{"formula": "CaLaNi4Si4", "sg": "Cmmm", "xc": "DFT-r2SCAN", "net magnetic moment [μB per atom]": 0.00}
{"formula": "CuKS3Zr", "sg": "P2_1/m, No. 11", "xc": "DFT-HSE06", "net magnetic moment [μB per atom]": 0.00}
{"formula": "Ga12PdY4", "sg": "Im-3m, No. 229", "xc": "DFT-r2SCAN", "net magnetic moment [μB per atom]": 0.00}
{"formula": "LaN3Zr2", "sg": "P-3m1, No. 164", "xc": "DFT-r2SCAN", "net magnetic moment [μB per atom]": 0.00}
{"formula": "CuNb4Se8", "sg": "C2/m, No. 12", "xc": "r²SCAN+rVV10", "net magnetic moment [μB per atom]": 0.00}
{"formula": "Ca16O48PdSn15", "sg": "R3, No. 146", "xc": "B3LYP", "net magnetic moment [μB per atom]": 0.00}
{"formula": "CsN2Ta", "sg": "I-42d, No. 122", "xc": "DFT-r2SCAN", "net magnetic moment [μB per atom]": 0.00}
{"formula": "CaNb2Ga4", "sg": "I4/mmm", "xc": "DFT-r2SCAN", "net magnetic moment [μB per atom]": 0.00}
{"formula": "N2TaZn", "sg": "P3m1, No. 156", "xc": "DFT-r2SCAN", "net magnetic moment [μB per atom]": 0.00}
{"formula": "O4Ti3", "sg": "P-1, No. 2", "xc": "r²SCAN+U", "net magnetic moment [μB per atom]": 0.00}
{"formula": "Al8Si", "sg": "I4/mmm, No. 139", "xc": "DFT-r2SCAN", "net magnetic moment [μB per atom]": 0.00}
{"formula": "Al2BC3Ga", "sg": "P6_3/mmc, No. 194", "xc": "r²SCAN+rVV10", "net magnetic moment [μB per atom]": 0.00}
{"formula": "Ti6PdZn", "sg": "Pmna", "xc": "r²SCAN+rVV10", "remark": "the magnetic order is undecided", "net magnetic moment [μB per atom]": 0.00}
{"formula": "HfO3Tl2", "sg": "P2_1, No. 4", "xc": "r²SCAN+rVV10", "net magnetic moment [μB per atom]": 0.00}
{"formula": "LuAg4Sc3S8", "sg": "R3m", "xc": "DFT-r2SCAN", "net magnetic moment [μB per atom]": 0.00}
{"formula": "NbAs", "sg": "P4/nmm", "xc": "DFT-r2SCAN", "net magnetic moment [μB per atom]": 0.00}
{"formula": "O16Pd3Zn10", "sg": "Pmmm, No. 47", "xc": "DFT-HSE06", "net magnetic moment [μB per atom]": 0.00}
{"formula": "Ti2Ag2C", "sg": "R-3m", "xc": "DFT-r2SCAN", "net magnetic moment [μB per atom]": 0.00}
{"formula": "distorted perovskite CaHfS3", "xc": "r²SCAN+rVV10", "net magnetic moment [μB per atom]": 0.00}
{"formula": "Mn2As", "sg": "R-3m", "xc": "DFT-r2SCAN", "net magnetic moment [μB per atom]": 0.00}
{"formula": "RaYZn7Sc15O32", "sg": "R3m", "xc": "r²SCANh", "net magnetic moment [μB per atom]": 0.00}
{"formula": "AcNaTe2", "sg": "R-3m, No. 166", "xc": "r²SCAN+rVV10", "net magnetic moment [μB per atom]": 0.00}
{"formula": "N8Sc6W", "sg": "Fmm2, No. 42", "xc": "DFT-r2SCAN", "net magnetic moment [μB per atom]": 0.00}
{"formula": "LiZnGa3As4", "sg": "P-42m", "xc": "HSEsol", "net magnetic moment [μB per atom]": 0.00}